Relaxed structures from a DFT study of these cases:
- H2O adsorbed on a full inhibitor layer of HCOOH (bound by HCOOH + OH* → CHO2* + H2O; 6.7 per nm²) on amorphous HfO2 with 6.7 OH per nm²
- the reaction CHO2* + H2O → HCOOH + OH* at a full inhibitor layer of HCOOH (bound by HCOOH + OH* → CHO2* + H2O; 6.7 per nm²) on amorphous HfO2 with 6.7 OH per nm²

They can include metastable forms and reference structures, such as a clean host or a free molecule. Learned potentials proposed many of the starting structures, and made any amorphous part.

A slab (C8H16Hf28O72), relaxed in r2SCAN+rVV10 with the first 49 atoms held:
124
Lattice="11.0452 0 0 -0.3012 10.8186 0 0 0 30" pbc="T T F"
H 3.936 6.808 6
O 4.147 7.473 6.655
H 0.503 1.544 7.021
H 2.618 3.776 7.005
O 1.034 0.885 7.479
O 1.971 3.436 7.627
H 6.892 8.544 7.691
O 1.544 9.102 7.87
O 9.528 8.735 8.066
Hf 3.057 7.979 8.209
H 4.377 10.627 8.22
O 2.018 6.307 8.3
O 4.565 9.685 8.312
O 6.901 8.257 8.61
Hf -0.088 9.996 8.559
O 10.165 4.413 8.75
Hf 2.333 1.742 8.914
O 4.261 1.958 8.916
Hf 1.026 4.792 8.981
H 6.879 6.044 8.958
O 9.872 0.572 9.287
O 6.962 5.309 9.578
O 7.571 2.533 9.751
Hf 8.725 8.243 9.782
O 1.72 0.124 9.932
Hf 5.617 9.168 10.042
O 1.548 3.061 10.13
Hf 8.717 4.309 10.109
O 3.958 7.954 10.117
Hf 5.618 2.347 10.356
O 9.403 6.454 10.389
O 10.53 9.066 10.431
O 5.564 0.263 10.567
Hf 8.797 1.012 10.78
O 7.66 9.826 10.836
O 0.983 5.385 10.872
O 5.046 4.194 10.951
O 6.887 7.56 10.973
O 9.74 2.813 11.216
Hf 6.206 5.764 11.69
O 1.466 8.172 11.661
Hf 0.733 10.249 11.7
Hf -0.152 6.857 11.828
Hf 0.517 3.438 11.92
O 7.726 4.499 11.956
O 4.279 2.079 12.061
O 6.846 1.814 12.203
Hf 3.387 7.977 12.179
O 5.192 9.052 12.168
O 9.94 0.178 12.239
O 0.994 1.481 12.317
O 4.165 6.128 12.364
O 2.782 10.187 12.547
Hf 5.213 0.304 12.637
O 10.321 5.054 12.65
Hf 4.034 3.944 12.782
O 9.397 8.107 12.8
Hf 7.409 8.711 12.766
O 2.072 4.054 13.196
O 6.776 6.892 13.474
Hf 7.415 3.211 13.597
O 5.77 4.341 13.596
O 6.692 10.458 13.566
O 0.391 9.9 13.686
Hf 10.707 1.064 13.925
O 0.434 6.919 13.949
O -0.047 3.109 14.136
O 3.064 8.144 14.245
O 8.783 1.765 14.278
O 4.38 0.235 14.538
Hf 2.206 10.112 14.646
O 8.281 4.788 14.684
Hf 10.325 5.104 14.658
O 3.796 2.973 14.777
Hf 10.158 8.63 14.829
O 7.981 8.713 14.904
O 1.568 1.147 14.986
Hf 1.808 3.181 15.105
O 6.46 1.931 15.169
Hf 7.913 0.183 15.258
Hf 7.54 6.656 15.318
O 9.596 10.588 15.302
Hf 1.917 6.948 15.437
O 9.537 6.784 15.545
O 1.123 5.052 15.609
O 1.071 8.76 15.785
Hf 4.697 1.596 15.923
O 3.592 5.981 16.08
O 5.906 9.923 16.243
O 5.734 7.676 16.335
O 6.306 5.201 16.401
C 5.303 8.866 16.485
O 9.903 4.01 16.643
O 3.29 0.003 16.759
H 4.297 8.954 16.91
O 0.718 2.797 16.991
H 7.693 3.831 17.063
O 9.913 8.85 17.196
O 7.883 0.853 17.338
O 3.537 2.951 17.296
C 10.64 3.264 17.323
C 6.741 4.335 17.265
H 9.774 7.96 17.549
H -0.247 9.151 17.471
Hf 4.639 5.946 17.627
O 8.002 6.928 17.644
O 1.447 7.015 17.652
O 5.741 1.341 17.835
C 2.445 10.784 17.957
C 6.951 1.164 18.124
H 10.271 2.966 18.319
O 6.048 4.164 18.277
O 1.455 10.165 18.283
C 3.114 3.448 18.37
C 2.167 7.364 18.595
O 3.45 7.39 18.588
H 3.317 0.557 18.697
O 3.379 4.619 18.745
C 7.36 7.122 18.696
O 6.131 6.891 18.881
H 2.46 2.85 19.015
H 7.226 1.301 19.18
H 1.694 7.678 19.533
H 7.907 7.527 19.561

A slab (C8H16Hf28O72), relaxed in r2SCAN+rVV10 with the first 49 atoms held:
124
Lattice="11.0452 0 0 -0.3012 10.8186 0 0 0 30" pbc="T T F"
H 3.936 6.808 6
O 4.147 7.473 6.655
H 0.503 1.544 7.021
H 2.618 3.776 7.005
O 1.034 0.885 7.479
O 1.971 3.436 7.627
H 6.892 8.544 7.691
O 1.544 9.102 7.87
O 9.528 8.735 8.066
Hf 3.057 7.979 8.209
H 4.377 10.627 8.22
O 2.018 6.307 8.3
O 4.565 9.685 8.312
O 6.901 8.257 8.61
Hf -0.088 9.996 8.559
O 10.165 4.413 8.75
Hf 2.333 1.742 8.914
O 4.261 1.958 8.916
Hf 1.026 4.792 8.981
H 6.879 6.044 8.958
O 9.872 0.572 9.287
O 6.962 5.309 9.578
O 7.571 2.533 9.751
Hf 8.725 8.243 9.782
O 1.72 0.124 9.932
Hf 5.617 9.168 10.042
O 1.548 3.061 10.13
Hf 8.717 4.309 10.109
O 3.958 7.954 10.117
Hf 5.618 2.347 10.356
O 9.403 6.454 10.389
O 10.53 9.066 10.431
O 5.564 0.263 10.567
Hf 8.797 1.012 10.78
O 7.66 9.826 10.836
O 0.983 5.385 10.872
O 5.046 4.194 10.951
O 6.887 7.56 10.973
O 9.74 2.813 11.216
Hf 6.206 5.764 11.69
O 1.466 8.172 11.661
Hf 0.733 10.249 11.7
Hf -0.152 6.857 11.828
Hf 0.517 3.438 11.92
O 7.726 4.499 11.956
O 4.279 2.079 12.061
O 6.846 1.814 12.203
Hf 3.387 7.977 12.179
O 5.192 9.052 12.168
O 9.939 0.176 12.241
O 0.993 1.481 12.318
O 4.17 6.128 12.367
O 2.783 10.187 12.54
Hf 5.211 0.304 12.632
O 10.331 5.06 12.66
Hf 4.039 3.938 12.788
O 9.402 8.104 12.804
Hf 7.419 8.711 12.759
O 2.079 4.051 13.19
O 6.78 6.892 13.469
O 6.698 10.459 13.54
Hf 7.42 3.213 13.597
O 5.774 4.342 13.607
O 0.39 9.9 13.692
Hf 10.712 1.064 13.928
O 0.425 6.938 13.973
O -0.044 3.112 14.139
O 3.067 8.144 14.245
O 8.788 1.764 14.264
O 4.389 0.254 14.523
Hf 2.222 10.119 14.637
O 8.283 4.788 14.689
Hf 10.328 5.112 14.669
O 3.802 2.95 14.777
Hf 10.174 8.626 14.852
O 7.982 8.721 14.902
O 1.558 1.15 14.99
Hf 1.819 3.183 15.1
Hf 7.898 0.19 15.23
O 6.483 1.919 15.186
Hf 7.525 6.661 15.307
O 9.596 10.598 15.332
Hf 1.926 6.956 15.45
O 1.136 5.058 15.594
O 9.521 6.786 15.568
O 1.09 8.779 15.803
Hf 4.711 1.582 15.952
O 3.596 5.969 16.09
O 5.875 9.922 16.208
O 5.714 7.675 16.325
O 6.35 5.217 16.452
C 5.296 8.864 16.504
O 9.94 4.017 16.659
O 2.992 10.806 16.711
O 0.771 2.826 17.008
H 4.325 8.956 17.005
H 7.747 3.845 17.092
O 9.887 8.829 17.198
O 3.661 3.01 17.288
C 10.699 3.302 17.349
C 6.792 4.339 17.306
O 7.942 0.706 17.36
H 9.536 9.71 17.373
H 9.229 8.167 17.506
Hf 4.63 5.895 17.643
O 1.462 6.999 17.65
O 7.948 7.103 17.67
H 1.403 10.071 17.72
O 5.831 1.336 17.827
C 2.283 10.728 17.831
C 7.013 1.081 18.135
O 6.104 4.151 18.314
H 10.357 3.041 18.365
C 3.245 3.394 18.415
C 2.173 7.31 18.611
O 3.456 7.34 18.615
C 7.294 7.214 18.734
O 3.416 4.58 18.81
O 2.868 0.469 18.863
O 6.1 6.868 18.913
H 2.718 2.688 19.06
H 7.283 1.197 19.195
H 1.69 7.593 19.555
H 7.809 7.654 19.603

A slab (C8H14Hf28O71), relaxed in r2SCAN+rVV10 with the first 49 atoms held:
121
Lattice="11.0452 0 0 -0.3012 10.8186 0 0 0 30" pbc="T T F"
H 3.936 6.808 6
O 4.147 7.473 6.655
H 0.503 1.544 7.021
H 2.618 3.776 7.005
O 1.034 0.885 7.479
O 1.971 3.436 7.627
H 6.892 8.544 7.691
O 1.544 9.102 7.87
O 9.528 8.735 8.066
Hf 3.057 7.979 8.209
H 4.377 10.627 8.22
O 2.018 6.307 8.3
O 4.565 9.685 8.312
O 6.901 8.257 8.61
Hf -0.088 9.996 8.559
O 10.165 4.413 8.75
Hf 2.333 1.742 8.914
O 4.261 1.958 8.916
Hf 1.026 4.792 8.981
H 6.879 6.044 8.958
O 9.872 0.572 9.287
O 6.962 5.309 9.578
O 7.571 2.533 9.751
Hf 8.725 8.243 9.782
O 1.72 0.124 9.932
Hf 5.617 9.168 10.042
O 1.548 3.061 10.13
Hf 8.717 4.309 10.109
O 3.958 7.954 10.117
Hf 5.618 2.347 10.356
O 9.403 6.454 10.389
O 10.53 9.066 10.431
O 5.564 0.263 10.567
Hf 8.797 1.012 10.78
O 7.66 9.826 10.836
O 0.983 5.385 10.872
O 5.046 4.194 10.951
O 6.887 7.56 10.973
O 9.74 2.813 11.216
Hf 6.206 5.764 11.69
O 1.466 8.172 11.661
Hf 0.733 10.249 11.7
Hf -0.152 6.857 11.828
Hf 0.517 3.438 11.92
O 7.726 4.499 11.956
O 4.279 2.079 12.061
O 6.846 1.814 12.203
Hf 3.387 7.977 12.179
O 5.192 9.052 12.168
O 9.923 0.179 12.263
O 0.978 1.48 12.325
O 4.166 6.134 12.369
O 2.782 10.186 12.544
Hf 5.207 0.313 12.64
O 10.322 5.055 12.655
Hf 4.031 3.94 12.788
O 9.395 8.115 12.762
Hf 7.376 8.721 12.756
O 2.069 4.054 13.2
O 6.777 6.9 13.473
Hf 7.411 3.209 13.608
O 5.773 4.343 13.596
O 6.682 10.465 13.564
O 0.399 9.913 13.675
O 0.423 6.932 13.936
Hf 10.71 1.061 13.953
O -0.047 3.114 14.152
O 8.789 1.755 14.305
O 3.009 8.151 14.263
O 4.374 0.232 14.529
O 3.798 2.951 14.747
O 8.276 4.811 14.69
Hf 10.315 5.11 14.666
Hf 10.146 8.61 14.697
Hf 2.205 10.112 14.652
O 7.988 8.729 14.869
O 1.561 1.156 14.992
Hf 1.819 3.191 15.123
O 6.449 1.928 15.155
Hf 7.913 0.173 15.262
Hf 7.542 6.688 15.331
O 9.61 10.54 15.358
Hf 1.874 6.971 15.484
O 1.116 5.069 15.61
O 9.552 6.83 15.56
O 0.961 8.773 15.812
Hf 4.688 1.583 15.934
O 3.561 6.02 16.118
O 5.896 9.944 16.238
O 5.689 7.7 16.27
O 6.333 5.245 16.439
C 5.302 8.884 16.508
O 9.895 4.034 16.647
O 2.968 10.779 16.708
O 0.702 2.808 16.993
H 4.346 8.98 17.037
H 7.701 3.846 17.079
O 3.509 3 17.211
O 7.899 0.837 17.335
C 10.63 3.285 17.328
C 6.752 4.354 17.286
O 7.949 7.207 17.554
Hf 4.626 5.934 17.653
O 1.451 7.058 17.691
H 1.336 10.124 17.709
O 5.77 1.389 17.811
C 2.242 10.743 17.821
C 6.968 1.185 18.112
H 10.263 2.994 18.327
O 6.048 4.164 18.284
C 3.155 3.402 18.357
C 7.321 7.294 18.624
C 2.168 7.331 18.661
O 3.449 7.342 18.669
O 2.84 0.486 18.848
O 3.398 4.571 18.757
O 6.128 6.919 18.836
H 2.614 2.72 19.016
H 7.241 1.331 19.167
H 7.84 7.738 19.487
H 1.686 7.598 19.611

A slab (C7H14Hf28O70), relaxed in r2SCAN+rVV10 with the first 49 atoms held:
119
Lattice="11.0452 0 0 -0.3012 10.8186 0 0 0 30" pbc="T T F"
H 3.936 6.808 6
O 4.147 7.473 6.655
H 0.503 1.544 7.021
H 2.618 3.776 7.005
O 1.034 0.885 7.479
O 1.971 3.436 7.627
H 6.892 8.544 7.691
O 1.544 9.102 7.87
O 9.528 8.735 8.066
Hf 3.057 7.979 8.209
H 4.377 10.627 8.22
O 2.018 6.307 8.3
O 4.565 9.685 8.312
O 6.901 8.257 8.61
Hf -0.088 9.996 8.559
O 10.165 4.413 8.75
Hf 2.333 1.742 8.914
O 4.261 1.958 8.916
Hf 1.026 4.792 8.981
H 6.879 6.044 8.958
O 9.872 0.572 9.287
O 6.962 5.309 9.578
O 7.571 2.533 9.751
Hf 8.725 8.243 9.782
O 1.72 0.124 9.932
Hf 5.617 9.168 10.042
O 1.548 3.061 10.13
Hf 8.717 4.309 10.109
O 3.958 7.954 10.117
Hf 5.618 2.347 10.356
O 9.403 6.454 10.389
O 10.53 9.066 10.431
O 5.564 0.263 10.567
Hf 8.797 1.012 10.78
O 7.66 9.826 10.836
O 0.983 5.385 10.872
O 5.046 4.194 10.951
O 6.887 7.56 10.973
O 9.74 2.813 11.216
Hf 6.206 5.764 11.69
O 1.466 8.172 11.661
Hf 0.733 10.249 11.7
Hf -0.152 6.857 11.828
Hf 0.517 3.438 11.92
O 7.726 4.499 11.956
O 4.279 2.079 12.061
O 6.846 1.814 12.203
Hf 3.387 7.977 12.179
O 5.192 9.052 12.168
O 9.936 0.181 12.266
O 0.993 1.479 12.32
O 4.168 6.141 12.368
Hf 5.175 0.306 12.629
O 10.318 5.054 12.65
O 2.804 10.194 12.566
Hf 4.013 3.953 12.769
O 9.394 8.124 12.758
Hf 7.379 8.705 12.752
O 2.058 4.076 13.198
O 6.783 6.89 13.455
O 6.664 10.459 13.546
Hf 7.397 3.224 13.608
O 5.76 4.355 13.593
O 0.419 9.913 13.683
O 0.402 6.941 13.936
Hf 10.749 1.063 13.955
O -0.037 3.111 14.153
O 8.807 1.767 14.28
O 3.021 8.132 14.275
O 4.453 0.186 14.577
O 3.799 2.953 14.661
O 8.258 4.807 14.671
Hf 10.29 5.116 14.664
Hf 10.128 8.611 14.703
Hf 2.229 10.097 14.689
O 7.96 8.754 14.853
O 1.607 1.158 14.987
Hf 1.822 3.207 15.143
Hf 7.922 0.197 15.165
O 6.48 1.902 15.185
Hf 7.489 6.655 15.345
H 4.95 7.545 15.276
O 9.611 10.559 15.355
Hf 1.831 6.964 15.513
O 1.078 5.062 15.615
O 9.528 6.835 15.559
O 0.96 8.794 15.824
Hf 4.656 1.649 15.886
O 5.601 7.478 15.993
O 3.49 6.053 16.141
O 9.851 4.055 16.64
O 6.436 5.123 16.671
O 3.044 10.78 16.713
O 0.621 2.767 16.958
O 3.337 2.993 17.056
O 7.286 0.031 17.182
C 10.572 3.279 17.306
O 7.846 7.433 17.44
Hf 4.742 6.291 17.55
H 7.865 4.12 17.75
O 1.332 6.984 17.684
O 5.679 1.456 17.819
C 6.923 4.678 17.801
H 1.551 10.007 17.836
C 2.374 10.74 17.862
C 6.642 0.701 18.049
C 3.183 3.524 18.21
H 10.208 2.996 18.31
C 7.187 7.924 18.38
O 3.711 4.597 18.537
O 5.973 7.705 18.636
C 2.046 7.218 18.669
O 3.313 7.359 18.66
O 2.931 0.598 18.827
O 6.316 4.924 18.84
H 2.546 2.996 18.926
H 6.97 0.596 19.092
H 7.718 8.6 19.067
H 1.558 7.326 19.647
